With PET-OMat-S (machine-learned potential), we obtain for ZrTiZnGa (space group I-4m2) (biaxially strained by -2.4% in the (001) plane) an energy relative to the unstrained cell of 7.095 meV/atom and a mean in-plane stress, positive in tension of -2.737 GPa.

With MACE-MPA-0 (machine-learned potential), we obtain for Ta2PtAl3 (space group R-3m) a formation energy of -0.57 eV per atom.

Calculations on H-type La2Si2O7 (space group P-1) (-0.75% uniaxial strain along [010]) with DFT (PBEsol) yield an energy relative to the unstrained cell of 0.343 meV/atom and a uniaxial stress, positive in tension of -1.141 GPa.

Calculations on CaZrSiGeO7 (space group P1) (-2.4% biaxial strain in the (001) plane, other dimensions held) with DFT (PBEsol) (remark: doubtful: two programs disagree under PBEsol) yield an energy relative to the unstrained cell of 14.75 meV/atom.

With SOGGA, we obtain for Ti3As (space group Pm-3n) a volume of 15.1 Å³ per atom.

With rVV10, we obtain for VSn2PtSe8 (space group P3m1) a volume of 24.3 Å³ per atom.

Calculations on Zr2InB (space group R-3m) with HISS yield a density of states within about 0.2 eV of the Fermi level of 0.389 states/eV per atom and a mean Fermi velocity of 6.327 10⁵ m/s.

Calculations on CS2 (space group P42/mnm) (at 1.5 GPa) with r2SCAN0 yield a calculated band gap of 4.18 eV.